Calculated properties

A-site-ordered perovskite Al4Mn3YO12 | r²SCAN+U shifted to the HSE06 gap | onset of direct absorption at 10 per μm: 4.83 eV | direct absorption at 589 nm: 0.00 per μm | efficiency of an ideal solar cell 0.5 μm thick by direct absorption: 0.0 %
PdF2-type NiF2 (Pa-3) | r²SCAN+U shifted to the HSE06 gap | onset of direct absorption at 10 per μm: 6.51 eV | direct absorption at 589 nm: 0.00 per μm | efficiency of an ideal solar cell 0.5 μm thick by direct absorption: 0.0 %